CsLi3S2 (space group P-4m2)
functional: optB88-vdW
electron band mass: 0.40 m_0

TaY2N3O (space group Immm), on the lattice of La2TaN3O
functional: PBEsol
remark: doubtful
electron band mass: 0.23 m_0

BaGa2HfO6 (space group P4/mmm)
functional: mBJ
electron band mass: 0.73 m_0

ScOF (space group Pmmn)
functional: vdW-DF-cx
remark: doubtful
electron band mass: 1.78 m_0

BiInAg2I6 (space group R3), on the lattice of K2InBiI6
functional: mBEEF
electron band mass: 0.51 m_0

Re2Nb2S7Te (space group Pm)
functional: r2SCAN+rVV10
electron band mass: 1.42 m_0

Pb5Ba3O8 (space group I4mm)
functional: r2SCAN
electron band mass: 0.92 m_0

GaBN2 (space group P3m1), +2% biaxial strain in the (0001) plane, other dimensions held
functional: HSE06
electron band mass: 0.36 m_0

Sn2HfS2Se4 (space group P3m1)
functional: LAK
electron band mass: 0.47 m_0

BiAuCs2 (space group Cmcm)
functional: MS2
electron band mass: 0.24 m_0

delafossite ScCuO2 (space group R-3m), +4.5% biaxial strain in the (11-20) plane, other dimensions held
functional: PBEsol
electron band mass: 0.66 m_0

BeMg5SSe5 (space group R3)
functional: PBEsol
electron band mass: 0.20 m_0

NbLu2LaO7 (space group Cmcm)
functional: PBEsol
remark: doubtful
electron band mass: 2.04 m_0

C7H10O5 (space group P21), at 1.5 GPa
functional: HSE06+D3(BJ)
electron band mass: 3.41 m_0

AlGa5YN7 (space group R3m), on the lattice of YSc5AlN7
functional: PBEsol
electron band mass: 0.24 m_0

Ga2SiGeO6 (space group P31m), at 9 GPa
functional: r2SCAN
electron band mass: 0.37 m_0

SnCa2O4 (space group Pbam), +1.5% biaxial strain in the (010) plane
functional: PBEsol
electron band mass: 0.36 m_0

C4MnNS5 (space group C2/c)
functional: HSE06
electron band mass: 2.00 m_0

NaCl3 (space group R-3m), -0.5% uniaxial strain along [1-100]
functional: PBEsol
electron band mass: 0.72 m_0

CI3F (space group Pnma), on the lattice of CBr3F
functional: r2SCAN+D3(BJ)
electron band mass: 0.85 m_0

Ga3InSbAs3 (space group P1)
functional: r2SCAN
remark: doubtful: the gap is so narrow that the bands may be inverted
electron band mass: 0.03 m_0

InAgSe2 (space group P42/m)
functional: HLE17
electron band mass: 0.56 m_0

SnGeSi8 (space group Imm2), +2% uniaxial strain along [001], other dimensions held
functional: PBEsol
remark: doubtful: the gap is so narrow that the bands may be inverted
electron band mass: 0.27 m_0

ScHI2 (space group R3m)
functional: rVV10+SOC
electron band mass: 1.04 m_0

LiAsO2 (space group P21/m)
functional: TM
electron band mass: 0.89 m_0

GeH3BCl5NSi (space group P21/m), at 1 GPa
functional: HSE06+D3(BJ)
electron band mass: 2.29 m_0

CaSbAsO6 (space group P312)
functional: r2SCAN
electron band mass: 0.43 m_0

LiICl2 (space group P63/mmc), at 1 GPa
functional: rSCAN
electron band mass: 0.53 m_0

Mg3BN3 (space group P4/mmm)
functional: rSCAN
electron band mass: 0.30 m_0

CO2 (space group Pbcn)
functional: LDA
electron band mass: 0.77 m_0

C10H12O8 (space group P-1), at 3 GPa
functional: MGGAC
remark: doubtful
electron band mass: 4.07 m_0

RbGaTe2 (space group Ama2)
functional: LDA
electron band mass: 0.72 m_0